Simulation summary

[r²SCAN] Ru_Si substitutional defect at the Σ11 (113) symmetric [1-10]-tilt grain boundary in fluorite CoSi2, solute coverage of one atom per 0.94 nm² (remark: not checked against measurements; the solute relaxes over 1 Å off that site): E_seg at the most stable segregation site, relative to a substitutional site in bulk CoSi2 (negative if bound) = -1.00 eV